Calculated properties

* amorphous HfO2 with 6.7 OH per nm², recoil ejection of Hf from the surface, kick along the outward normal to the Hf atom, which has 7 Hf-O bonds to the surface and lies 4.27 Å below the highest atom, 1.19 nm² cell at 0 K, one trajectory after a recoil of 27.55 eV, the departing fragment being the kicked atoms with any ligands that hung on them, less any that have broken away: r2SCAN molecular dynamics (remark: a learned potential made the glass) kinetic energy of the departing fragment along the surface normal at t = 79.3 fs 9.62 eV, kinetic energy of the departing fragment along the surface normal at t = 97.3 fs 5.08 eV, kinetic energy of the departing fragment along the surface normal at t = 119.8 fs 3.81 eV, kinetic energy of the departing fragment along the surface normal at t = 145.3 fs 3.29 eV, kinetic energy of the departing fragment along the surface normal at t = 172.3 fs 3.69 eV, kinetic energy of the departing fragment along the surface normal at t = 196.3 fs 3.78 eV